First-principles data

a-InGaZnO (In:Ga:Zn = 4:1:1), In atom (bonded to 5 O; 3.09 Å from the defect) at interstitial H (charge -1; as H on metal; nearest metals In at 1.9 Å, In at 2.0 Å, Ga at 2.8 Å, In at 3.0 Å and In at 3.1 Å) by HSE06 on r²SCAN geometries (remark: such values missed their lab check, which had only other elements; a learned potential made the glass; usually not the lowest form at this charge) => ¹¹⁵In quadrupolar coupling constant C_Q -182 MHz